With r2SCAN+rVV10, we obtain for SnAs2Te4 [Cmcm] an avg. Bader vol. (Sn) of 27.0 Å^3, an avg. Bader vol. (As) of 20.5 Å^3 and an avg. Bader vol. (Te) of 34.1 Å^3. Calculations on NiIrAu [P4/nmm, #129] with r2SCAN yield an avg. Bader vol. (Ni) of 10.2 Å^3, an avg. Bader vol. (Ir) of 15.0 Å^3 and an avg. Bader vol. (Au) of 17.2 Å^3. Calculations on RbH5 [C2/m, #12] with r2SCAN yield an avg. Bader vol. (Rb) of 27.8 Å^3 and an avg. Bader vol. (H) of 9.8 Å^3. With r2SCAN, we obtain for La2PdO2 [I4/mmm, #139] an avg. Bader vol. (La) of 20.6 Å^3, an avg. Bader vol. (Pd) of 35.5 Å^3 and an avg. Bader vol. (O) of 13.3 Å^3. With r2SCAN, we obtain for PdCr2Se4 [Fd-3m, #227] an avg. Bader vol. (Pd) of 21.7 Å^3, an avg. Bader vol. (Cr) of 10.7 Å^3 and an avg. Bader vol. (Se) of 25.5 Å^3. With r2SCAN+rVV10, we obtain for FrNaHgSe2 [Cmme] an avg. Bader vol. (Fr) of 43.8 Å^3, an avg. Bader vol. (Na) of 10.1 Å^3, an avg. Bader vol. (Hg) of 29.7 Å^3 and an avg. Bader vol. (Se) of 41.4 Å^3. Calculations on C15H13Cl2N3O5Pt [P-1, #2] with r2SCAN+rVV10 yield an avg. Bader vol. (N) of 10.6 Å^3, an avg. Bader vol. (H) of 5.3 Å^3, an avg. Bader vol. (Pt) of 18.4 Å^3, an avg. Bader vol. (C) of 10.3 Å^3, an avg. Bader vol. (O) of 18.4 Å^3 and an avg. Bader vol. (Cl) of 17.7 Å^3. With r2SCAN, we obtain for BaAu2In [P63/mmc, #194] an avg. Bader vol. (Ba) of 28.7 Å^3, an avg. Bader vol. (Au) of 29.0 Å^3 and an avg. Bader vol. (In) of 24.6 Å^3. Calculations on ferroelectric KDP (monopotassium phosphate) with r2SCAN yield an avg. Bader vol. (K) of 20.1 Å^3, an avg. Bader vol. (H) of 1.2 Å^3, an avg. Bader vol. (P) of 2.9 Å^3 and an avg. Bader vol. (O) of 17.7 Å^3. With r2SCAN, we obtain for FrGeF5 [Imma, #74] an avg. Bader vol. (Fr) of 38.1 Å^3, an avg. Bader vol. (Ge) of 5.6 Å^3 and an avg. Bader vol. (F) of 15.9 Å^3. Calculations on Sr3Ni2Sn3 [C2/m, #12] with r2SCAN yield an avg. Bader vol. (Sr) of 20.9 Å^3, an avg. Bader vol. (Ni) of 19.7 Å^3 and an avg. Bader vol. (Sn) of 38.4 Å^3. Calculations on Rb3LaPu2S6 [C2/m] with r2SCAN+rVV10 yield an avg. Bader vol. (Rb) of 28.1 Å^3, an avg. Bader vol. (La) of 21.4 Å^3, an avg. Bader vol. (Pu) of 21.0 Å^3 and an avg. Bader vol. (S) of 33.5 Å^3.